{"formula": "rutile TiO2", "case": "Mg_Ti defect, charge -2, atom: O with 2 Ti at 1.87 to 1.88 Å and 1 Mg at 2.04 Å, 2.0 Å from the defect", "xc": "HSE06 ΔSCF on r2SCAN geometries", "remark": "such values missed their lab check", "O 1s core-level binding energy shift from the defect-free crystal [eV]": -0.26}
{"formula": "cyclo[C(CHC)CHCHCHCH]* + O* → cyclo[C(CHC)CCHCHCH]* + OH* on Ir(111)", "xc": "harmonic transition-state theory on rev-vdW-DF2", "remark": "this method missed its lab check on barriers; the barrier may be too low, as DFT didn't follow the whole path", "log10(kf/s⁻¹) at 200 °C, per site at unit coverages": -1.6, "log10(kf/s⁻¹) at 300 °C, per site at unit coverages": 1.0, "log10(kf/s⁻¹) at 400 °C, per site at unit coverages": 2.8, "log10 of the reverse rate constant in s⁻¹ at 300 °C, per site at unit coverages": 7.5}
{"formula": "monoclinic HfO2", "sg": "P21/c", "case": "P on O's site, charge 0, spin 1/2, on the O site with 3 Hf at a mean 2.08 Å, about C1 symmetry, nucleus: P with 4 Hf at 2.42 to 2.78 Å and 3 O at 2.59 to 2.76 Å, part of the defect and with the most spin", "xc": "PBEsol on HSE06 geometries", "remark": "this charge is never the stable one; the isotropic part lacks core polarization; in a test radical the isotropic part was over 25% off the all-electron value", "isotropic component of the phosphorus-31 hyperfine tensor [MHz]": 132, "anisotropic part of the ³¹P hyperfine tensor, (A∥ − a_iso)/2 [MHz]": 219}
{"formula": "gas-phase reaction Al(CH3)3 + Si(OCH3)(OSiH3)3 → Al(OSi(OSiH3)3)(CH3)2 + C2H6", "case": "second reactant: a molecular model of a methoxy group; surface modeled: silica", "xc": "ωB97X-D3(BJ)", "remark": "the new group bends back onto the metal, which a surface may not allow", "Al-O distance (new bond, first product) [Å]": 1.73, "Mayer bond order of the first product's new aluminum–oxygen bond": 1.01, "Al Hirshfeld charge (first product) [e]": 0.56}
{"formula": "(001) face of silicon (2×1 structure, rest of the surface covered with H)", "case": "band of the antisymmetric deformation of GeH3 bonded to Ge (4 modes per cell) at the reacting site after the step Ge2H6(g) → GeH3* + GeH3* (at the two atoms of one dimer (bare Ge and bare Ge)), computational cell 2.4 nm² in area", "xc": "PBEsol", "remark": "the product may have lower forms", "harmonic vibrational frequency (intensity-weighted average) [cm⁻¹]": 840}
{"formula": "a-InZnO (In:Zn = 1:3)", "case": "O atom (bonded to 3 Zn; 2.72 Å from the defect) at interstitial H (charge +1; as a hydroxyl; nearest metals Zn at 2.3 Å, In at 2.7 Å, Zn at 2.7 Å, Zn at 2.8 Å and In at 2.8 Å)", "xc": "r²SCAN", "remark": "such values missed their lab check; a learned potential made the glass", "oxygen-17 quadrupolar coupling C_Q [MHz]": 4.07, "electric-field-gradient (EFG) asymmetry η": 0.79}
{"formula": "Mg substituting for one Si atom at a depth of 4.9 Å in Ni/Si-terminated NiSi(111)", "case": "c > a > b cell setting", "xc": "rev-vdW-DF2", "z(Mg) − z(top atoms of clean surface) [Å]": -4.79, "Mg off-centering distance [Å]": 0.19, "distance between Mg and the closest Ni atom [Å]": 2.46, "distance between Mg and the closest Si atom [Å]": 2.73, "Bader charge of the magnesium atom [e]": 1.49, "maximum host-atom displacement [Å]": 0.31}
{"formula": "gas-phase oxidative addition RhCp + NH3 → RhH(NH2)Cp", "xc": "r2SCAN-D4//ωB97X-D3(BJ)", "remark": "the same calculation in ωB97M-V missed its lab check on activation energies", "enthalpy barrier at 298 K with respect to the free reactants on the triplet potential energy surface [kJ/mol]": -33.5}
{"formula": "(101) face of alpha-cristobalite SiO2 carrying 4.9 hydroxyls per square nanometre as single silanols", "case": "C atom (in C6H6N; bonded to H and 2 C; one of 5 alike) of the adsorbed product of the step OH* + aniline → NHPh* + H2O, coverage = 0.61/nm2", "xc": "HSE06 ΔSCF on r2SCAN+rVV10 geometries", "remark": "its lab check passed, but had no case like this; the product may have lower forms", "C 1s BE (vs. E_vac of the adsorbate-free surface, one-point calibration to experiment) [eV]": 289.96}
{"formula": "Ti(NH)F2 adsorbed on N/Ti-terminated TiN(100)", "xc": "rev-vdW-DF2", "q_Bader(ads) [e]": -0.41, "adsorption-induced work function change at a coverage of one adsorbate per 1.07 nm² [eV]": 0.62, "top harmonic vibrational frequency of the adsorbed species [cm⁻¹]": 3436}
{"formula": "amorphous In-Ga-Zn oxide (In:Ga:Zn = 1:1:4)", "case": "O vacancy (charge +1; the missing O was bonded to 1 Ga and 2 Zn; nearest metals Ga at 1.7 Å, Zn at 1.9 Å, Zn at 2.8 Å, Ga at 3.3 Å and Zn at 3.4 Å)", "xc": "r²SCAN", "remark": "not checked against measurements; a learned potential made the glass; this form is never the stable one in HSE06", "standard deviation of the full EPR spectrum due to In, Ga and H hyperfine splittings [mT]": 50.4, "root-mean-square width of the entire electron spin resonance spectrum arising from indium, gallium and hydrogen hyperfine interactions (neglecting the nucleus that broadens it most) [mT]": 1.3, "participation ratio P of the spin distribution (~160-atom cell, whole cell = 1)": 0.050}
{"formula": "bare Mo(110) surface", "case": "reaction [C5H14NSi]* + Mo(NMe2)4 → NMe2* + [C5H14NSi]Mo(NMe2)3* (Mo(NMe2)4 = tetrakis(dimethylamido)molybdenum) at a full inhibitor layer of (dimethylamino)trimethylsilane (bound by SiMe3(NMe2) → SiC5H14N* + ½ H2; 2.0 per nm²), 1.54 nm² of surface per supercell", "xc": "optB88-vdW//r2SCAN+rVV10", "remark": "not checked against measurements; an unconfirmed saddle", "transition-state energy relative to the separated reactants [eV]": 1.28, "Ea from the adsorbed state [eV]": 2.09}